Computed values

With r2SCAN+rVV10, averaged at 300 K, we obtain for K2PtCl6-type rubidium hexachlorozirconate a mean hole mass of 1.98 mₑ.
With r2SCAN+D4, averaged at 300 K, we obtain for orthorhombic BiBrCl2 (Immm) a mean hole mass of 0.37 mₑ.